Calculated properties

* AlN (aluminum nitride), Hᵢ-Mg_Al associate, charge -1, spin 1/2, about Cs symmetry, nucleus: N with 4 Al at 1.89 to 1.92 Å, 2.32 Å from the atom with the most spin: HSE06 (remark: this charge is never the stable one) isotropic ¹⁴N hyperfine coupling a 8.80 MHz, axial ¹⁴N hyperfine coupling b (A∥ = a + 2b) 2.95 MHz, quadrupole coupling eQVzz/h of ¹⁴N 0.04 MHz, net spin on the atom (in its Voronoi cell) 0.052 electrons, net s spin on the atom (in its PAW sphere) 0.004 electrons, net p spin on the atom (in its PAW sphere) 0.036 electrons
* non-crystalline SiBCN with 8 atom % H (represented by Si₂₈B₂₄N₅₄C₈H₁₀), reaction B-C + HBr → B-Br + H-C of one molecule with one B-C bond, lowest identified by screening such bonds: r2SCAN+rVV10 (remark: this method missed its lab check on reaction energies; the glass is a bond-switching model; this glass's gap and easiest reactions may be those of defects) reaction energy (from the free gas and the empty glass, negative if favourable) -1.42 eV
* perovskite (BaTiO₃)_8 cell with Mg occupying 1 and W occupying 1 of the Ti positions, Cm symmetry, lowest in energy of the configurations tested, zero-stress cell, axes apc ≤ bpc ≤ cpc, single domain at constant strain and 0 K: LDA (remark: the same calculation in r2SCAN+rVV10 missed its lab check; the cell is polar, so this may be a frozen ferroelectric's response) lowest principal static permittivity 57.2, middle principal static permittivity 116, highest principal static permittivity 127
* isolated Zr adatom at the A step of stepped Ti(0001) (square microfacet): r2SCAN+rVV10 (remark: this method missed its lab check on barriers) hopping barrier along the step's foot 0.516 eV, barrier for descending the step by a hop, from its upper edge 1.407 eV, barrier for descending the step by exchange, from its upper edge 0.644 eV
* post-reaction complex for the gas-phase ligand metathesis TaH(CH₃)₃Cl + AlH₃ → TaH₂(CH₃)₃ + AlH₂Cl, multiplicity: singlet: ωB97M-V//ωB97X-D3(BJ) (remark: not checked against measurements) enthalpy at 298 K relative to the separated reactants -166.1 kJ/mol
* elementary step H₂* → 2 H* on the Al/Co-terminated (110) surface of CoAl bearing 7.7 preadsorbed Cl per nm², slab area 0.91 × 10⁻¹⁴ cm² per cell: rev-vdW-DF2 (remark: this method missed its lab check on clean surfaces' barriers; the program warned about an electronic state; the clean surface's value is doubtful; it binds differently on the clean surface) energy of the transition state less that on the clean surface, both relative to the gas 1.12 eV
* amorphous In-Ga-Zn oxide (In:Ga:Zn = 5:1:6), O atom (bonded to 2 In and 2 Zn; 2.88 Å from the defect) at an O vacancy with one H 2.6 Å away (charge -1; as H on metal; the missing O was bonded to 2 In and 2 Zn; the metals nearest to the vacant site are In at 1.6 Å, In at 1.9 Å, Zn at 2.6 Å, Zn at 2.7 Å and Zn at 2.9 Å): HSE06 on r2SCAN geometries (remark: such values missed their lab check; a learned potential made the glass; it may ionize in a larger cell; metals trap two of the electrons, and in HSE06 such forms are almost never as stable as charge +1) quadrupole coupling C_Q of ¹⁷O 1.71 MHz
* NiAl (space group Pm-3m), randomly placed Ta atoms on Al sites, 2.8 per 100 lattice sites, or 6% of the Al sites, begun with parallel moments, atoms at rest, averaged over directions, two spin channels in parallel: LDA + Kubo-Greenwood on PBEsol geometries residual resistivity 31.4 μΩ cm, residual resistivity per defect concentration 11 μΩ cm per % of sites
* MgF₂ (magnesium fluoride) (space group P4₂/mnm), rutile structure, shear on the (010) plane in the [001] direction, remaining stresses relaxed to zero: r2SCAN volume change (at 21% shear strain) 0.5 %, volume change (at 24.5% shear strain) 0.6 %, volume change (at 28% shear strain) 0.7 %, volume change (at 31.5% shear strain) 0.7 %, volume change (at 35% shear strain) 0.8 %, volume change (at 37.1% shear strain) 1.0 %
* amorphous MgAl2O4, one N2 molecule, at one cell's lowest site, centred 2.23 Å from the nearest atom of the undisturbed glass, closest contact N to O 2.39 Å: r2SCAN on r2SCAN+rVV10 geometries (remark: not checked against measurements; a learned potential made the glass; bonds of the glass change) solution energy (from the free gas, negative if bound) 2.18 eV
* ZrSiO₄ (zirconium silicate) (space group I4₁/amd), N_O-N_O associate, charge +1, spin 1/2, about C1 symmetry, nucleus: Zr with 7 O at 2.10 to 2.29 Å and 1 N at 2.43 Å, 3.3 Å from the atom with the most spin: r2SCAN on HSE06 geometries (remark: a lower, rearranged state exists) quadrupole coupling eQVzz/h of ⁹¹Zr -29.7 MHz, net spin on the atom (in its Voronoi cell) 0.032 electrons
* the gas-phase dissociation Sn(hmds)(OH)⁺ → Sn(OH)⁺ + hmds, hmds: bis(trimethylsilyl)amido: ωB97M-V//ωB97X-D3(BJ) (remark: not checked against measurements) dissociation energy at 0 K 2.39 eV
* N_O near the a-Al₂O₃/a-InGa₃Zn₂O₈ interface, z = 0.7 Å into a-Al₂O₃ (z = 0 at interface 1), bonding neighbors: 3 Al: r2SCAN (remark: one site in one model; the glass itself may hold the carrier; the same calculation in HSE06 missed its lab check) transition level above valence band of amorphous InGa3Zn2O8 (0/-1) 1.32 eV
* Rh in place of one Al atom 5.3 Å below the Al-terminated Al3Ta(110) surface: rev-vdW-DF2 height of Rh above the clean surface's top atoms -5.37 Å, displacement of Rh from the lattice site 0.03 Å, distance from Rh to the nearest Al 2.62 Å, distance from Rh to the nearest Ta 2.90 Å, Bader charge of Rh -2.21 e, largest displacement of a host atom 0.15 Å
* α-quartz silica (space group P3₂21), N_O-B_Si associate, energetically preferred configuration in each charge state: HSE06 (remark: the spin is unsure; the supercell may bias an open shell's anisotropy; its two charges lie on unlike sites or axes; not checked against measurements) transition level above the valence band top at a hydrostatic volume change of -1.5% (+1/0) 2.396 eV, transition level above the valence band top at a hydrostatic volume change of +1.5% (+1/0) 2.249 eV, transition level above the valence band top at -2% biaxial strain in the (001) plane (+1/0) 2.671 eV, transition level above the valence band top at +2% biaxial strain in the (001) plane (+1/0) 1.905 eV, transition level above the valence band top at -1% strain under uniaxial stress along [100] in the most favourable orientation (+1/0) 2.504 eV, transition level above the valence band top at +1% strain under uniaxial stress along [100] in the most favourable orientation (+1/0) 2.276 eV
* Mo(110) (clean), band of the antisymmetric Mo-N stretch of NH bonded to three Mo (the higher in wavenumber of 2 such; one mode per cell) at the reacting site after the step NH2* → NH* + H* (earlier: NH2 is adsorbed alone), computational cell 1.1 nm² in area: rev-vdW-DF2 (remark: such values missed their lab check in r2SCAN+rVV10; the product may have lower forms) harmonic wavenumber 409 cm-1
* solid Pb(C9H16NS2)2 (C9H16NS2 has SMILES CCN(C(=S)[S-])C1CCCCC1), molecular crystal, space group P-1, 2 formula units per primitive cell: r2SCAN-D4//rev-vdW-DF2 (remark: the same calculation in rev-vdW-DF2 missed its lab check on differences between like compounds; melting and decomposition are ignored; this method overstates metal-organics' vapor pressures, on average over tenfold) log10 of the vapor pressure in Pa (25 °C) -11.2, log10 of the vapor pressure in Pa (275 °C) 2.6, log10 of the vapor pressure in Pa (325 °C) 4.0, log10 of the vapor pressure in Pa (375 °C) 5.1, sublimation temperature at a vapor pressure of 1 Torr 531 K
* the reaction SiH3CH3* → CH3* + SiH3* on Si-terminated IrSi(011) (axes b < a < c) precovered with 5.1 F per nm², 1.57 nm² cell: optB88-vdW//rev-vdW-DF2 (remark: the same calculation in rev-vdW-DF2 missed its lab check on clean surfaces' barriers; it may split as it lands; the barrier may be too high, as the path starts above the reactants' lowest state; the surface itself rearranges; the layer rearranges into a higher form than its reference, and a lower one may exist) activation barrier from the adsorbed reactant 3.01 eV
* oxygen vacancy with an added hydrogen atom near the interface of amorphous Al₂O₃ deposited on β-Ga₂O₃(2̄01), depth 3.3 Å in β-Ga₂O₃ (from interface 1): HSE06 (remark: one site in one model; the passivant doesn't stay bonded at the defect; not checked against measurements) binding energy (positive if bound) relative to a free H atom (charge +2 before and after) 1.59 eV, binding energy (positive if bound) relative to a free H atom (Fermi level at the VBM of β-Ga2O3) 4.68 eV, binding energy (positive if bound) relative to a free H atom (Fermi level at mid-gap of β-Ga2O3) 2.59 eV
* corundum (alumina), Ge_Al-Cl_O associate, charge +1, spin 1/2, about C1 symmetry, nucleus: Al with 5 O at 1.77 to 2.02 Å and 1 Cl at 2.12 Å, 4.07 Å from the atom with the most spin: PBEsol on HSE06 geometries (remark: this charge is never the stable one) quadrupole coupling eQVzz/h of ²⁷Al -5.22 MHz, net spin on the atom (in its Voronoi cell) 0.004 electrons
* TiAlN2 (space group I41/amd), P migration by the interstitial mechanism, at rest P takes a site of N and pushes that atom out, at the highest saddle for diffusion within the (001) plane, P next to 2 N and 1 Al, host Al displaced off the lattice sites: r2SCAN (remark: rough, from a coarse k-mesh) relaxation volume 22.4 Å³
* tetragonal (P42/nmc) Hf0.5Zr0.5O2 with Ba on 3.12% of the cation sites and Ta on 6.25% of the cation sites, stress-free, one quasi-random Zr15Hf14Ta2BaO64 cell: HSE06 (remark: the same calculation in r2SCAN+rVV10 missed its lab check; the tetragonal cell is distorted, and is tetragonal only on average) mean static permittivity (at fixed strain) 42.2, lowest principal static permittivity (at fixed strain) 19.1, middle principal static permittivity (at fixed strain) 46.7, highest principal static permittivity (at fixed strain) 60.8
* reaction Al(N(CH₃)₂)2(EtCp)* → Al(N(CH₃)₂)2* + (EtCp)* on Al/Ru-terminated RuAl(110): r2SCAN+rVV10//rev-vdW-DF2 (remark: the same calculation in rev-vdW-DF2 missed its lab check; the slab's lower magnetic state isn't used) energy of the transition state relative to the gas-phase reactant -3.89 eV
* the gas-phase protolysis NbHCl4 + H2 → NbH2Cl3 + HCl: CCSD(T)//ωB97X-D3(BJ) (remark: the same calculation in ωB97M-V missed its lab check on activation energies; its basis overbinds saddles with such heavy atoms, so the barrier is probably too low) activation enthalpy at 298 K (from separated reactants, singlet path) 124.4 kJ/mol
* O dangling bond (backed by one Si) with added H near the interface of amorphous SiO2 on monolayer MoS2, within non-crystalline SiO₂, 0.5 Å from interface no. 1: HISS (remark: one site in one model; shallow levels aren't counted; a lower structure may be missing) stable charge across the gap of monolayer MoS2 0.00 e
* the second intermediate in the aqueous oxidation of the Si-P bond of Si(OH)3-PH2 (a cluster model of phosphorus-doped silicon) by HO2⁻, 3 further explicit waters, etchant at 1 mol/L, multistep oxidation; at this point: with the bond broken and a new group on the center: B3LYP-D4/C-PCM Si-P distance (bond to the leaving group) 4.453 Å
* Si2CN4 (space group Aea2), Gd on C's site: HSE06 distance from the Gd atom to its nearest neighbour, N (charge 0) 2.02 Å, displacement of the Gd atom from the lattice site (charge 0) 1.77 Å, distance from the Gd atom to its nearest neighbour, N (charge -1) 2.02 Å, displacement of the Gd atom from the lattice site (charge -1) 1.84 Å
* Si–N bond-breaking reaction between HF and Si(OH)₃-NHSiH₃ (silicon nitride in the cluster approximation) under aqueous conditions, microsolvated by 2 extra waters, 1 mol/L etchant, associative route: ωB97M-V/SMD//B3LYP-D4 (remark: this method missed its lab check; ωB97M-V's Si-N barriers are far below those from measured etch rates) Gibbs energy barrier at 25 °C (largest rise from the reactants or any minimum reached first) 56.0 kJ/mol, log10 of the Eyring rate per bond in s⁻¹ (25 °C, 1 mol/L of etchant) 3.0, log10 of the second-order Eyring rate constant per bond in L mol⁻¹ s⁻¹ (25 °C, dilute limit) 3.0
* gaseous PtCl2(tmeda), name: dichloro(tetramethylethylenediamine)platinum: binary-encounter-Bethe (BEB) theory on Hartree-Fock orbitals with an ωB97M-V threshold (remark: not checked against measurements) total electron-impact ionization cross section at 50 eV 30.3 Å², total electron-impact ionization cross section at 70 eV 32.2 Å², total electron-impact ionization cross section at 100 eV 31.5 Å², total electron-impact ionization cross section at 200 eV 25.2 Å², total electron-impact ionization cross section at 500 eV 14.8 Å², total electron-impact ionization cross section at 1000 eV 9.01 Å²
* NH₂/NH-terminated β-Si₃N₄(0001) (6.0 and 6.0 nm⁻², respectively), reaction N-Zr(NMe2)3* + N2H4 → N-Zr(NMe2)2(NHNH2)* + HNMe2 (co-reactant's ligand exchange; following N-H* + Zr(NMe2)4 → N-Zr(NMe2)3* + HNMe2; the grafted Zr is bonded to one NH and one NH2 of the surface), simulation box cross-sectional area: 1.50 nm2: transition-state theory on HSE06-D3(BJ)//r2SCAN+rVV10 (remark: r2SCAN+rVV10 missed its lab check on barriers) log10 of the rate constant of crossing the barrier in s⁻¹ (from the adsorbed state, 100 °C) -0.7, log10 of the rate constant of crossing the barrier in s⁻¹ (from the adsorbed state, 200 °C) 2.2, log10 of the rate constant of crossing the barrier in s⁻¹ (from the adsorbed state, 300 °C) 4.1, log10 of the rate constant of crossing the barrier in s⁻¹ (from the adsorbed state, 400 °C) 5.4
* unfunctionalized (101̄0) face of ZnO in the wurtzite structure, O atom (in C2H3O2; bonded to C, and to Zn of the surface; one of 2 alike) of reacted acetic acid (split into C2H3O2 (on Zn) and H (on O)), adsorbed at a surface density of 0.75 × 10¹⁴ per cm²: r2SCAN ΔSCF on r2SCAN+rVV10 geometries (remark: other products may be lower) core-level O 1s binding energy (from the vacuum level of the adsorbate-free surface, calibrated to one measured line) 537.00 eV, core-level O 1s binding-energy shift (relative to the substrate's own line) 1.53 eV, initial-state part of the O 1s shift (relative to the substrate's own line) 0.16 eV, final-state (screening) part of the O 1s shift (relative to the substrate's own line) 1.37 eV
* adsorbed SiH₄ on Si-terminated NiSi₂(111) carrying 15.6 pre-adsorbed Ni per nm², slab area 1.15 × 10⁻¹⁴ cm² per cell: rev-vdW-DF2 shortest bond from adsorbate Si to surface Ni 2.40 Å, shortest bond from adsorbate H to surface Ni 1.54 Å, longest Si-H bond length within the adsorbate 1.76 Å